Computed values

Task: estimate the HSE06 on r2SCAN geometries result for a Ga atom (bonded to 4 O; 3.57 Å from the defect) at an O vacancy holding one H (charge -1; as H on metal; the missing O was bonded to 2 In and 1 Zn; nearest metals In at 1.9 Å, Zn at 2.2 Å, In at 2.2 Å, Ga at 3.3 Å and Ga at 3.6 Å) in InGaZnO4 in the amorphous phase (remark: such values missed their lab check; a learned potential made the glass; it may ionize in a larger cell; metals trap two of the electrons, and in HSE06 such forms are almost never as stable as charge +1; includes a lasting rearrangement of the glass).
Answer: ⁷¹Ga C_Q 20.1 MHz